Calculated properties

vitreous HfSiO4, reaction Si-O + NH3 → Si-NH2 + H-O of one molecule with one Si-O bond, at one 1.59 Å bond picked for a low product, with the attacked Si bonded to 4 O, and the leaving O to 1 Si and 1 Hf at an angle of 103° to the bond by r2SCAN on r2SCAN+rVV10 geometries (remark: not checked against measurements; a learned potential made the glass; the search is unsure in glasses with a metal) => reactant complex energy with respect to the isolated molecule and the empty glass -0.12 eV
CHCHCHC adsorbed on Mo/Si-terminated tetragonal MoSi2(110) by optB88-vdW//rev-vdW-DF2 (remark: the same calculation in rev-vdW-DF2 missed its lab check) => reaction energy of formation from gaseous CH4 and gaseous H2 3.85 eV
reaction MoCp(CO)2(NO)* → MoCp(CO)2* + NO* on Mo(321) precovered with 10.8 NH per nm², 1.67 nm² cell by harmonic transition-state theory on r2SCAN+rVV10//rev-vdW-DF2 (remark: the same calculation in rev-vdW-DF2 missed its lab check on clean surfaces' barriers; the barrier may be far too high, as the path may not begin at the reactant's lowest pose; only an estimate, as no saddle converged; may be too fast, as any rise to the separated fragments isn't counted) => log10 of the reactive sticking coefficient at 300 °C, neglecting site blocking by the layer 0.0
clean C54-TiSi2(001) slab, Si atom (bonded to 2 H, and to 2 Si and Ti of the surface) of intact adsorbed SiH2, coverage 0.64 per nm² by r2SCAN+rVV10 (remark: the thin slab distorts; the surface is metastable, as it has a lower form) => min. Si-H bond distance 1.49 Å, largest bond length d(Si–H) 1.65 Å, shortest bond length Si-Si (to the surface) 2.28 Å, longest bond length Si-Si (to the surface) 2.29 Å, adsorbate–surface Si–Ti bond length 2.65 Å, height above the topmost non-hydrogen atom of the adsorbate-free surface 1.6 Å
Al(acac)(CH3)2 adsorbed on Al/Cu-terminated η2-CuAl(001) (axes b < c < a), acac: acetylacetonate by rev-vdW-DF2 (remark: this method missed its lab check on binding energies) => adsorption free energy in the harmonic approximation at 200 °C and 10 Pa -0.62 eV, adsorption free energy in the harmonic approximation at 300 °C and 10 Pa -0.29 eV, adsorption free energy in the harmonic approximation at 400 °C and 10 Pa 0.04 eV
hydroxylated α-Al2O3(0001), with 15.3 bridging OH per nm², band of the bend of OH bonded to two Al and Hf (the higher in wavenumber of 2 such; 2 modes per cell) at the reacting site after the step O-H* + HfBr4 → O-HfBr3* + HBr, 1.4 nm² cell by GGA-PBEsol (remark: not checked against measurements; the product may have lower forms) => absolute IR intensity A per cell (E-field perpendicular to the surface) 110 km/mol
H-covered Ge(110), reaction GeH3SiH3(g) + H* → SiH3* + GeH4(g) (exchange with a surface group; the two bonds swap partners) at a surface Ge atom, 1.36 nm² cell by transition-state theory on RPBE//r2SCAN+rVV10 (remark: not checked against measurements) => log rate (base 10, s⁻¹ per free site) with the gas at 1 Torr as the initial state, at 300 °C -19.0, log rate (base 10, s⁻¹ per free site) with the gas at 1 Torr as the initial state, at 400 °C -15.8, log rate (base 10, s⁻¹ per free site) with the gas at 1 Torr as the initial state, at 500 °C -13.4
4H-SiC (No. 186), complex of a Cl-for-C substitution and a Mg-for-Si substitution, in its lowest form at each charge by r²SCAN (remark: not checked against measurements) => lowest eigenvalue of the elastic dipole tensor in charge state 0 (positive for lattice expansion) 19.0 eV, second-largest principal component of the elastic dipole tensor for charge state 0 (positive if the defect expands the lattice) 24.8 eV, elastic dipole tensor, max. principal value (q = 0, > 0 for expansion) 28.0 eV